Computed values

* amorphous-phase InGaZnO4, O atom (bonded to 1 Ga and 2 Zn; 3.16 Å from the defect) at interstitial H (charge -1; as H on metal; nearest metals Zn at 1.6 Å, Zn at 1.7 Å, Zn at 3.0 Å, Ga at 3.1 Å and Zn at 3.2 Å): DFT-r2SCAN (remark: such values missed their lab check; a learned potential made the glass; usually not the lowest form at this charge) ¹⁷O quadrupole coupling constant (C_Q) 3.79 MHz, EFG tensor asymmetry 0.60
* hydroxylated α-cristobalite SiO2(101) surface with a single-silanol density of 4.9 OH/nm², etch step (*NH)2(*O)SiF + H2O(g) → (*NH)(*O)SiF(OH) + *NH2 (H2O breaking the Si-N back bond; NH in place of two of the site's O neighbours), 1.63 nm² cell: transition-state theory on rev-vdW-DF2//r2SCAN+rVV10 (remark: r2SCAN+rVV10 missed its lab check on barriers) log10 of the rate in s⁻¹ at which a free site reacts over the barrier with the gas at 1 Torr, 25 °C -10.4, log10 of the rate in s⁻¹ at which a free site reacts over the barrier with the gas at 1 Torr, 250 °C -5.2, log10 of the rate in s⁻¹ at which a free site reacts over the barrier with the gas at 1 Torr, 600 °C -2.4, lg(k/s⁻¹) at 25 °C, reactant already adsorbed -9.0, lg(k/s⁻¹) at 250 °C, reactant already adsorbed 0.1, lg(k/s⁻¹) at 600 °C, reactant already adsorbed 4.8
* m-HfO2, rhodium substitutional on hafnium, net spin 1 μB at charge -2 and 0 μB at charge -3, in a metastable form at charge -2: DFT-r2SCAN (remark: such energies were too low in their lab check) vertical transition energy for radiative electron capture, initial charge state -2 0.40 eV, Franck-Condon photoionization energy for electron release from charge -3 2.14 eV
* reaction Ru(dmbd)(CO)3* → Ru(CH3C(CH)C(CH2)CH3)(CO)3* + H* on Ru(0001) precovered with 7.5 NH per nm², 1.59 nm² cell, dmbd: 2,3-dimethylbutadiene: r2SCAN+rVV10//rev-vdW-DF2 (remark: the same calculation in rev-vdW-DF2 missed its lab check on clean surfaces' barriers; it binds differently on the clean surface) ΔETS relative to the clean surface (gas-phase reference for both) 1.76 eV